[HSE06 on r2SCAN geometries] reduced-density amorphous InGaZnO₄ (ρ = 5.24 g cm⁻³), Ga atom (bonded to 4 O; 3.58 Å from the defect) at an O vacancy holding two H (charge +2; as one H on metal and a hydroxyl; the missing O was bonded to 2 Ga and 1 Zn; nearest metals Ga at 1.9 Å, Ga at 1.9 Å, Zn at 2.6 Å, In at 3.6 Å and Ga at 3.8 Å) (remark: such values missed their lab check; a learned potential made the glass): quadrupole coupling C_Q of ⁷¹Ga = -21.3 MHz
[rev-vdW-DF2] F adlayer on the mixed Al/Co-terminated CoAl(110) surface, surface cell area 0.91 nm² (remark: not checked against measurements; the surface itself rearranges; the program warned about an electronic state): mean formation energy per adsorbate (11.0 per nm², against F2(g)) = -3.65 eV, mean formation energy per adsorbate (13.2 per nm², against F2(g)) = -3.62 eV
[transition-state theory on HSE06-D3(BJ)//r2SCAN+rVV10] amorphous HfO₂ with 6.7 OH/nm², reaction SiH4 → SiH3* + H*, lateral cell area 1.19 nm², under 10 Pa of gas (remark: r2SCAN+rVV10 missed its lab check on sticking probabilities; a higher saddle may lie on the way; one patch of a glass that a learned potential made; other bonds change too; the product can fall back, so it assumes a further step that takes 1 s; the saddle covers only part of the step; with estimated vibrations): log10 of the net rate per site in s⁻¹, ignoring competing reactions (150 °C) = -15.5, log10 of the net rate per site in s⁻¹, ignoring competing reactions (250 °C) = -15.0, log10 of the net rate per site in s⁻¹, ignoring competing reactions (350 °C) = -14.6, log10 of the net rate per site in s⁻¹, ignoring competing reactions (450 °C) = -14.4
[ωB97X-D3(BJ)] gaseous Ti(NH2)2⁻, doublet, anion of: diamidotitanium: zero-point energy = 1.263 eV, lowest harmonic wavenumber = 110 cm-1, highest harmonic wavenumber = 3646 cm-1
[r2SCAN+rVV10] clean Si-Co-Si trilayer-terminated CoSi₂(111), S atom (bonded to 3 Si of the surface) of adsorbed atomic S, coverage 0.91 × 10¹⁴ cm⁻² (remark: a bond of the surface opens): shortest bond length S-Si (to the surface) = 2.34 Å, longest bond length S-Si (to the surface) = 2.35 Å, height above the adsorbate-free surface's top heavy atom = 1.2 Å
[r2SCAN-D4//ωB97X-D3(BJ)] gas-phase dissociative electron attachment e⁻ + InMe(NMe2) → InMe + NMe2⁻ (remark: not checked against measurements): thermochemical threshold energy at 0 K = 0.66 eV
[HSE06-D3(BJ)//r2SCAN+rVV10 with a CCSD(T) cluster correction] H-terminated Si(001)-(2×1) except at the reaction site, reaction Si2H6(g) → SiH3* + SiH3* (dissociative adsorption; SiH3 goes to the Sb atom and SiH3 to the Si atom) at the two atoms of one dimer (bare Si and bare Sb), 2.36 nm² surface cell (remark: r2SCAN+rVV10 missed its lab check on barriers; other bonds change too; the surface rearranged as it relaxed): activation barrier (from the start of the path) = 1.00 eV, transition-state energy (relative to the separated reactants) = 0.67 eV, reverse barrier = 1.02 eV, overall barrier (largest rise from any state to a later one) = 1.00 eV
[r2SCAN] tetragonal (P42/nmc) HfO2 with Ce on 12.5% of the cation sites, clamped to the polar phase's (001) plane at 0% biaxial strain, in its own lowest orientation, one quasi-random Hf28Ce4O64 cell (remark: not checked against measurements; the tetragonal cell is distorted, and is tetragonal only on average): shortest edge of the pseudocubic cell = 5.085 Å, middle edge of the pseudocubic cell = 5.129 Å, longest edge of the pseudocubic cell = 5.289 Å
[ωB97M-V//ωB97X-D3(BJ)] gas-phase dissociative electron attachment e⁻ + InMe2(nBu) → InMe2 + nBu⁻ (remark: not checked against measurements): thermochemical threshold energy at 0 K = 2.61 eV
[ωB97X-D3(BJ)] the gas-phase ligand exchange Pt(MeCp)(CH3)3 + BCl3 → Pt(MeCp)(CH3)2Cl + BCl2CH3: Pt-C distance (reacting bond in the first reactant) = 2.05 Å, Pt-C Mayer bond order (reacting bond in the first reactant) = 0.95, Hirshfeld charge on the Pt in the first reactant = 0.49 e, B-Cl distance (reacting bond in the second reactant) = 1.74 Å, B-Cl Mayer bond order (reacting bond in the second reactant) = 1.33, Hirshfeld charge on the B in the second reactant = 0.16 e
[HSE06 on r2SCAN geometries] amorphous In-Zn oxide (In:Zn = 1:3), Zn atom (bonded to 4 O; 2.64 Å from the defect) at an O vacancy (charge +2; the missing O was bonded to 2 In and 2 Zn; nearest metals Zn at 1.8 Å, Zn at 2.4 Å, In at 2.6 Å, Zn at 2.6 Å and In at 2.7 Å) (remark: such values missed their lab check; a learned potential made the glass; the sign means little, as η is near 1): quadrupole coupling C_Q of ⁶⁷Zn = -18.5 MHz
[r2SCAN ΔSCF] bixbyite In2O3 (space group Ia-3), interstitial O, charge +2, atom: In with 5 O at 2.06 to 2.20 Å, 4.3 Å from the defect (remark: such values missed their lab check, which had only other elements): core-level In 3d binding-energy shift (relative to the same site in the perfect crystal) = 0.92 eV, core-level In 3d binding-energy shift (relative to the mean over In's sites in the perfect crystal) = 0.93 eV, initial-state part of the In 3d shift (relative to the same site in the perfect crystal) = 0.96 eV, final-state (screening) part of the In 3d shift (relative to the same site in the perfect crystal) = -0.04 eV